Computed values

crystal & symmetry & case & functional & remark & result \\
\hline
AuSn & Pnma, no. 62 & - & HSEsol & - & density of states within about 0.4 eV of the Fermi level 0.355 states/eV per atom \\
Nb₃Ru & Pm3̄n, no. 223 & - & HISS & - & density of states within about 0.4 eV of the Fermi level 0.485 states/eV per atom \\
Zr₂Pt₂Te₃Se₅ & Pm, no. 6 & - & vdW-DF-cx & - & density of states within about 0.4 eV of the Fermi level 0.214 states/eV per atom \\
CrPd₁₄Te & P4/mmm, no. 123 & neutral antisite Te on the Pd sublattice (site 3 of 5), supercell of 32 atoms & r2SCAN+rVV10 & - & density of states within about 0.4 eV of the Fermi level 0.988 states/eV per atom; spin polarisation near the Fermi level 17.97 %; largest spin moment on one atom 3.484 μB \\
TaMoTe₄ & - & atomically thin sheet & r²SCAN & - & density of states within about 0.4 eV of the Fermi level 0.395 states/eV per atom \\
Ti5Ga2Sn & Fmmm & neutral Sn-on-Ti antisite (site 3 of 3), 32-atom cell & BEEF-vdW & - & density of states within about 0.4 eV of the Fermi level 1.144 states/eV per atom \\
L12 NbRu₃ & - & substitutional Cr impurity at the Nb site, on 1 of 8 sublattice sites & HSE06 & - & density of states within about 0.4 eV of the Fermi level 0.812 states/eV per atom \\
Ti4NbCN4 & R-3m & P substituting for N (next to 6 Ti), 25% P & HSE06 & - & density of states within about 0.4 eV of the Fermi level 0.315 states/eV per atom \\
LaPdSi2 & Cmcm & - & rev-vdW-DF2 & - & density of states within about 0.4 eV of the Fermi level 0.391 states/eV per atom \\
Sc₅Si₃ & P6₃/mcm, no. 193 & - & LDA & - & density of states within about 0.4 eV of the Fermi level 0.705 states/eV per atom \\
CoGa₂ & P2₁/m, no. 11 & substitutional Cd impurity at the Ga site (11-fold site), on 1 of 24 sublattice sites & r²SCAN & - & density of states within about 0.4 eV of the Fermi level 0.401 states/eV per atom \\
PdTeI & P4₂/mmc, no. 131 & substitutional S impurity at the Te site, on 1 of 8 sublattice sites & HSE06 & doubtful: the cells may differ in a second way, such as a distortion that only some of them made, so their differences needn't come from the stated change & density of states within about 0.4 eV of the Fermi level 0.151 states/eV per atom \\
Cu₃SbS₄ & Pmn2₁, no. 31 & substitutional Au impurity at the Sb site, on 1 of 4 sublattice sites & HSE06 & doubtful: the cell isn't fully relaxed & density of states within about 0.4 eV of the Fermi level 0.180 states/eV per atom \\
CrPd₅P & P4/mmm, no. 123 & neutral Cr monovacancy, supercell of 28 atoms & PBEsol & - & density of states within about 0.4 eV of the Fermi level 0.659 states/eV per atom; spin polarisation near the Fermi level 59.22 %; net spin moment of the cell 8.853 μB; largest spin moment on one atom 3.030 μB \\
Nb₅C₂ & P1̄, no. 2 & - & HSE06 & - & density of states within about 0.4 eV of the Fermi level 0.452 states/eV per atom \\
TiNbW2N4 & Amm2 & neutral W vacancy (site 1 of 2), 24-atom cell & HSE06 & - & density of states within about 0.4 eV of the Fermi level 0.164 states/eV per atom \\